Calculated properties

hybrid DFT (HSE06) predicts that ε-dititanium nitride (space group No. 136) has a near-Fermi-level density of states (DOS, window half-width ≈ 0.4 eV) of 0.351 states/eV per atom. MS-B86bl predicts that an ultrathin sheet of IrNi3Se8 has a near-Fermi-level density of states (DOS, window half-width ≈ 0.4 eV) of 0.450 states/eV per atom. rMS-RPBEl predicts that Au substituting for Ta in 2H-TaSe2 (space group P63/mmc) (1 in 8) (remark: doubtful: the cells may differ in a second way, such as a distortion that only some of them made, so their differences needn't come from the stated change) has a near-Fermi-level density of states (DOS, window half-width ≈ 0.4 eV) of 0.428 states/eV per atom. vdW-DF3-opt1 gives Al substituting for Ni (site 2 of 3) in Y2Ni4ZnGe3 (space group C222) (1 in 12) a near-Fermi-level density of states (DOS, window half-width ≈ 0.4 eV) of 0.578 states/eV per atom. SOGGA predicts that a neutral Pt-site vacancy (site 2 of 3) in Ba2Pt5Ga4 (space group No. 69) (33 atoms per supercell) has a near-Fermi-level density of states (DOS, window half-width ≈ 0.4 eV) of 0.428 states/eV per atom. HSEsol gives a neutral Ca-site vacancy in CaMgSn6 (space group No. 123) (32 atoms per supercell) a near-Fermi-level density of states (DOS, window half-width ≈ 0.4 eV) of 0.399 states/eV per atom. HISS predicts that Fe incorporated on the Ni sublattice in K2PdNiH6 (space group No. 164) (substitution level 1/6) has a near-Fermi-level density of states (DOS, window half-width ≈ 0.4 eV) of 0.005 states/eV per atom, a total magnetization of the cell of 2 μ_B and a maximum site-projected spin moment of 3.110 μ_B. vdW-DF3-opt2 predicts that a neutral Sc antisite on the Zn site (12-fold site) in ScZn2 (space group No. 194) (36 atoms per supercell) has a near-Fermi-level density of states (DOS, window half-width ≈ 0.4 eV) of 0.882 states/eV per atom. AM05 predicts that Ga incorporated on the Si sublattice in YMn2Si2 (space group No. 139) (5.56% Ga-doped) has a near-Fermi-level density of states (DOS, window half-width ≈ 0.4 eV) of 0.655 states/eV per atom, a DOS spin polarization near EF of -9.46 %, a total magnetization of the cell of 31.4 μ_B and a maximum site-projected spin moment of 1.931 μ_B. HSE12s gives Zn incorporated on the Ta sublattice in 1T-tantalum disulphide (11.1% Zn-doped) a near-Fermi-level density of states (DOS, window half-width ≈ 0.4 eV) of 0.327 states/eV per atom. HISS gives Ta3WIr4 (space group Pmmm) a near-Fermi-level density of states (DOS, window half-width ≈ 0.4 eV) of 0.429 states/eV per atom. DFT (PBEsol) predicts that Zn3GaAl12 (space group No. 123) has a near-Fermi-level density of states (DOS, window half-width ≈ 0.4 eV) of 0.395 states/eV per atom. DFT (PBEsol) predicts that Fe incorporated on the Co sublattice (9-fold site) in Y6Co2Zn (space group No. 71) (substitution level 1/8) has a near-Fermi-level density of states (DOS, window half-width ≈ 0.4 eV) of 1.026 states/eV per atom, a DOS spin polarization near EF of -2.35 %, a total magnetization of the cell of 0.564 μ_B and a maximum site-projected spin moment of 0.457 μ_B. TM gives Ba2Sr4Bi3O2 (space group I4/mmm) a near-Fermi-level density of states (DOS, window half-width ≈ 0.4 eV) of 0.577 states/eV per atom. hybrid DFT (HSE06) predicts that neutral interstitial Cu in In5N2PAs2 (space group No. 8) (30 atoms per supercell) has a near-Fermi-level density of states (DOS, window half-width ≈ 0.4 eV) of 0.072 states/eV per atom. SOGGA gives a neutral La-site vacancy in MgLa2Au3Ga4 (space group No. 115) (30 atoms per supercell) a near-Fermi-level density of states (DOS, window half-width ≈ 0.4 eV) of 0.533 states/eV per atom. DFT (LDA) gives Ga on a lattice site (site 2 of 2) in 4H-metallic silver (space group No. 194) (25% Ga-doped) a near-Fermi-level density of states (DOS, window half-width ≈ 0.4 eV) of 0.235 states/eV per atom. hybrid DFT (HSE06) predicts that a neutral Cu-on-As antisite (next to 3 Ni) in Sr2NiCuAs2 (space group P-6m2) (24-atom cell) (remark: doubtful) has a near-Fermi-level density of states (DOS, window half-width ≈ 0.4 eV) of 0.226 states/eV per atom. DFT (r2SCAN) predicts that Co substituting for Pd (site 4 of 4) in Pd9CuBi2 (space group P4/mmm) (1 in 18) has a near-Fermi-level density of states (DOS, window half-width ≈ 0.4 eV) of 0.492 states/eV per atom, a DOS spin polarization near EF of -14.18 %, a total magnetization of the cell of 2.902 μ_B and a maximum site-projected spin moment of 2.263 μ_B. vdW-DF2 predicts that Ge incorporated on the Sn sublattice in Mo3SnS6Se2 (space group No. 156) (substitution level 1/4) (remark: doubtful: the average over energy may be far from the value at the Fermi level itself, and can even change the other way) has a near-Fermi-level density of states (DOS, window half-width ≈ 0.4 eV) of 0.095 states/eV per atom. DFT (r2SCAN) predicts that Ni incorporated on the Ge sublattice in D019 Fe3Ge (space group No. 194) (substitution level 1/6) has a near-Fermi-level density of states (DOS, window half-width ≈ 0.4 eV) of 0.652 states/eV per atom, a DOS spin polarization near EF of -38.45 %, a total magnetization of the cell of 43.41 μ_B and a maximum site-projected spin moment of 2.493 μ_B. HSEsol predicts that xifengite (Fe5Si3) has a near-Fermi-level density of states (DOS, window half-width ≈ 0.4 eV) of 0.272 states/eV per atom, a DOS spin polarization near EF of -28.01 % and a maximum site-projected spin moment of 2.577 μ_B. In experiments on it, the ordered moment is 1.55 μB (Mn5Si3 type, for Fe, other of two inequivalent Fe sites). rev-vdW-DF2 gives Y2PdGe2 (space group No. 127) a near-Fermi-level density of states (DOS, window half-width ≈ 0.4 eV) of 0.592 states/eV per atom. DFT (PBEsol) gives In incorporated on the Tl sublattice in PdAgTl2Cl6 (space group No. 87) (substitution level 1/6) a near-Fermi-level density of states (DOS, window half-width ≈ 0.4 eV) of 0.221 states/eV per atom. DFT (r2SCAN) predicts that Ti incorporated on the vanadium sublattice (5-fold site) in V4N3 (space group No. 139) (substitution level 1/20) has a near-Fermi-level density of states (DOS, window half-width ≈ 0.4 eV) of 0.602 states/eV per atom. N12 gives a neutral Co antisite on the Y site in YCoGe (space group No. 129) (24 atoms per supercell) a near-Fermi-level density of states (DOS, window half-width ≈ 0.4 eV) of 0.918 states/eV per atom, a DOS spin polarization near EF of -3.04 %, a total magnetization of the cell of 2.291 μ_B and a maximum site-projected spin moment of 1.292 μ_B. TM gives Pd3Au4 (space group No. 71) a near-Fermi-level density of states (DOS, window half-width ≈ 0.4 eV) of 0.709 states/eV per atom. DFT (PBEsol) predicts that a neutral Pd antisite on the Mn site in Cu3Au-type MnPd3 (32 atoms per supercell) has a near-Fermi-level density of states (DOS, window half-width ≈ 0.4 eV) of 1.096 states/eV per atom and a maximum site-projected spin moment of 4.003 μ_B. DFT (r2SCAN) predicts that P substituting for As (site 2 of 3) in Ca2TiNi3As4 (space group C222) (1 in 12) has a near-Fermi-level density of states (DOS, window half-width ≈ 0.4 eV) of 0.452 states/eV per atom. TM gives Ti4Al3 (space group Cmmm) a near-Fermi-level density of states (DOS, window half-width ≈ 0.4 eV) of 0.674 states/eV per atom. r²SCAN+SOC gives Mg incorporated on the Ta sublattice (6-fold site) in Ta4AlC3 MAX phase (12.5% Mg-doped) a near-Fermi-level density of states (DOS, window half-width ≈ 0.4 eV) of 0.238 states/eV per atom. hybrid DFT (HSE06) predicts that Cu incorporated on the Mn sublattice in CrB-type manganese monoboride (substitution level 1/12) has a near-Fermi-level density of states (DOS, window half-width ≈ 0.4 eV) of 0.247 states/eV per atom, a DOS spin polarization near EF of -18.92 %, a total magnetization of the cell of 31.71 μ_B and a maximum site-projected spin moment of 3.184 μ_B.